Computed values

TaAuMg2O6(010) in P21/m / DFT (r2SCAN) (remark: perhaps lowered by a distortion) / surface energy: 1.05 J/m2
Ge2Sb2Se5(0001) in P-3m1 / r2SCAN+rVV10 / surface energy: 0.16 J/m2
Bi2Au6Ca(01-11) in P3m1 / r2SCAN+rVV10 / surface energy: 0.96 J/m2
Ga2Cu3Sc(10-14) in P63/mmc / DFT (r2SCAN) / surface energy: 1.35 J/m2
Ni5Mn2Ge(031) in Pbam / DFT (r2SCAN) / surface energy: 1.97 J/m2
Fe2TlCl6(100) in C2/c / DFT (r2SCAN) / surface energy: 0.10 J/m2
Al6MoHf(101) in P4/mmm / DFT (r2SCAN) / surface energy: 1.67 J/m2
B2 AlPd(111) in Pm-3m / DFT (r2SCAN) / surface energy: 1.56 J/m2